Computed values

[HSE06] La3FeSiS7 (P63): calculated energy band gap = 0.97 eV
[r2SCAN] La2Ir4CuSn3 (No. 115): calculated energy band gap = 0.00 eV
[r2SCAN+U] CoReO4 (No. 65): calculated energy band gap = 0.91 eV
[HSE06] KPbNiF6 (No. 149): calculated energy band gap = 1.17 eV
[GW (G₀W₀@r2SCAN)] zinc germanium diphosphide (ZnGeP2) (No. 115): calculated energy band gap = 1.01 eV; vs expt.: ZnGeP2 (chalcopyrite, I-42d): band gap = 2.2 eV (0 K, direct)
[HSE06] YPu3N4 (No. 65): calculated energy band gap = 0.00 eV
[HSE06] C24H18CuN8O2 (No. 2): calculated energy band gap = 2.70 eV
[HSE06] C4H11GaN2S2 (No. 14): calculated energy band gap = 4.88 eV